Simulation summary

## amorphous InGaZnO4 of low density (5.24 g/cm³), O atom (bonded to 2 In and 1 Ga; 2.79 Å from the defect) at an O vacancy holding two H (charge +2; as one H on metal and a hydroxyl; the missing O was bonded to 2 Ga and 2 Zn; nearest metals Ga at 1.8 Å, Ga at 1.9 Å, Zn at 2.6 Å, Zn at 3.4 Å and Zn at 3.6 Å)
LAK on r2SCAN geometries results
remark: such values missed their lab check; a learned potential made the glass; includes a lasting rearrangement of the glass
C_Q (e²qQ/h) of ¹⁷O: 4.49 MHz

## In-Ga-O in the amorphous phase (In:Ga at. ratio 1:2), O atom (bonded to 3 Ga; 1.74 Å from the defect) at an O vacancy (charge 0; the missing O was bonded to 1 In and 2 Ga; nearest metals Ga at 1.4 Å, Ga at 2.0 Å, In at 2.1 Å, Ga at 3.4 Å and Ga at 3.4 Å)
r²SCAN results
remark: such values missed their lab check; a learned potential made the glass
C_Q (e²qQ/h) of ¹⁷O: 4.93 MHz
quadrupolar asymmetry parameter ηQ: 0.58

## amorphous In-Ga-Zn-O (In:Ga:Zn = 4:2:3), O atom (bonded to 1 In, 1 Ga and 1 Zn at 1.83 to 2.18 Å), defect-free, quenched sample 6
r²SCAN results
remark: such values missed their lab check; a learned potential made the glass
C_Q (e²qQ/h) of ¹⁷O: 5.49 MHz
quadrupolar asymmetry parameter ηQ: 0.66

## In-Ga-O in the amorphous phase (In:Ga at. ratio 3:1), O atom (neighbours Ga at 1.84 Å (which has 4 O), In at 2.10 Å (6 O), In at 2.17 Å (6 O); 2.51 Å from the defect) at an O vacancy (charge 0; the missing O was bonded to 1 In and 2 Ga; nearest metals Ga at 1.5 Å, In at 1.9 Å, Ga at 2.4 Å, Ga at 2.7 Å and Ga at 3.5 Å)
HSE06 on r2SCAN geometries results
remark: such values missed their lab check; a learned potential made the glass
C_Q (e²qQ/h) of ¹⁷O: 5.05 MHz
quadrupolar asymmetry parameter ηQ: 0.40

## amorphous In-Ga oxide (In:Ga = 1:1), O atom (bonded to 2 In and 2 Ga; 3.34 Å from the defect) at an O vacancy (charge 0; the missing O was bonded to 3 In and 1 Ga; nearest metals Ga at 1.8 Å, In at 1.8 Å, In at 2.2 Å, In at 2.5 Å and Ga at 3.3 Å)
LAK on r2SCAN geometries results
remark: such values missed their lab check; a learned potential made the glass
C_Q (e²qQ/h) of ¹⁷O: 2.70 MHz

## amorphous In-Ga-Zn-O (In:Ga:Zn = 3:1:2), O atom (bonded to 2 In and 1 Ga; 2.89 Å from the defect) at interstitial H (charge +1; as a hydroxyl; nearest metals Zn at 2.4 Å, In at 2.5 Å, In at 2.7 Å, Ga at 3.0 Å and In at 3.0 Å)
r²SCAN results
remark: such values missed their lab check; a learned potential made the glass; the sign means little, as η is near 1
C_Q (e²qQ/h) of ¹⁷O: 5.28 MHz
quadrupolar asymmetry parameter ηQ: 0.91

## amorphous In-Ga-Zn-O (In:Ga:Zn = 5:1:6), O atom (bonded to 2 In and 1 Zn; to 2 In and 2 Zn without the defect; 2.94 Å from the defect) at interstitial H (charge -1; as H on metal; nearest metals Zn at 1.6 Å, Zn at 1.7 Å, In at 2.7 Å, In at 3.4 Å and Ga at 3.6 Å)
r²SCAN results
remark: such values missed their lab check; a learned potential made the glass; usually not the lowest form at this charge; includes a lasting rearrangement of the glass
C_Q (e²qQ/h) of ¹⁷O: 4.51 MHz
quadrupolar asymmetry parameter ηQ: 0.71

## amorphous In-Ga-Zn-O (In:Ga:Zn = 2:1:1), O atom (bonded to 2 In and 2 Zn at 2.09 to 2.28 Å), defect-free, quenched sample 5
HSE06 on r2SCAN geometries results
remark: such values missed their lab check; a learned potential made the glass
C_Q (e²qQ/h) of ¹⁷O: -4.57 MHz

## amorphous In-Ga-Zn-O (In:Ga:Zn = 1:1:4), O atom (bonded to 1 Ga and 2 Zn; 3.77 Å from the defect) at interstitial H (charge +1; as a hydroxyl; nearest metals Ga at 2.5 Å, Zn at 2.5 Å, Zn at 2.6 Å, Zn at 2.7 Å and In at 2.8 Å)
LAK on r2SCAN geometries results
remark: such values missed their lab check; a learned potential made the glass
C_Q (e²qQ/h) of ¹⁷O: 4.15 MHz

## amorphous In-Ga-Zn-O (In:Ga:Zn = 5:1:3), O atom (bonded to 2 In and 1 Ga; 2.87 Å from the defect) at an O vacancy holding two H (charge 0; as two H on metals; the missing O was bonded to 2 In and 1 Zn; nearest metals In at 2.1 Å, In at 2.1 Å, Zn at 2.2 Å, In at 3.2 Å and Zn at 3.2 Å)
r²SCAN results
remark: such values missed their lab check; a learned potential made the glass; the sign means little, as η is near 1
C_Q (e²qQ/h) of ¹⁷O: 3.98 MHz
quadrupolar asymmetry parameter ηQ: 0.94

## a-In2O3, O atom (bonded to 4 In at 2.08 to 2.59 Å), defect-free, quenched sample 3
LAK on r2SCAN geometries results
remark: such values missed their lab check; a learned potential made the glass
C_Q (e²qQ/h) of ¹⁷O: -2.99 MHz

## amorphous In-Ga-Zn-O (In:Ga:Zn = 2:3:1), O atom (bonded to 2 In and 2 Ga; 3.25 Å from the defect) at an O vacancy (charge +2; the missing O was bonded to 1 In, 1 Ga and 1 Zn; nearest metals In at 2.8 Å, Zn at 2.9 Å, Ga at 3.1 Å, In at 3.3 Å and Ga at 3.5 Å)
HSE06 on r2SCAN geometries results
remark: such values missed their lab check; a learned potential made the glass; includes a lasting rearrangement of the glass
C_Q (e²qQ/h) of ¹⁷O: -4.18 MHz

## amorphous In-Ga-Zn oxide (In:Ga:Zn = 2:1:3), O atom (bonded to 2 In and 2 Zn at 1.98 to 2.21 Å) (the higher in coupling of 2 such), defect-free, quenched sample 2
r²SCAN results
remark: such values missed their lab check; a learned potential made the glass
C_Q (e²qQ/h) of ¹⁷O: -1.48 MHz
quadrupolar asymmetry parameter ηQ: 0.62

## amorphous In-Ga-Zn oxide (In:Ga:Zn = 1:3:2), O atom (of a hydroxyl; neighbours Ga at 1.86 Å (which has 4 O), In at 2.13 Å (5 O); H at 0.973 Å; 0.97 Å from the defect) at interstitial H (charge +1; as a hydroxyl; nearest metals Ga at 2.3 Å, Zn at 2.7 Å, In at 2.7 Å, Ga at 2.9 Å and In at 2.9 Å)
r²SCAN results
remark: such values missed their lab check; a learned potential made the glass
C_Q (e²qQ/h) of ¹⁷O: 7.21 MHz
quadrupolar asymmetry parameter ηQ: 0.77

## amorphous In-Ga oxide (In:Ga = 2:1), O atom (bonded to 1 In and 2 Ga at 1.87 to 2.17 Å), defect-free, quenched sample 2
r2SCAN with semicore states results
remark: such values missed their lab check; a learned potential made the glass; the sign means little, as η is near 1
C_Q (e²qQ/h) of ¹⁷O: -4.51 MHz

## amorphous In-Ga-Zn-O (In:Ga:Zn = 1:3:6), O atom (bonded to 1 Ga and 3 Zn; 3.05 Å from the defect) at interstitial H (charge -1; as H on metal; nearest metals Ga at 1.6 Å, In at 2.4 Å, Zn at 2.9 Å, Ga at 2.9 Å and Ga at 3.0 Å)
r²SCAN results
remark: such values missed their lab check; a learned potential made the glass; usually not the lowest form at this charge
C_Q (e²qQ/h) of ¹⁷O: -2.32 MHz
quadrupolar asymmetry parameter ηQ: 0.80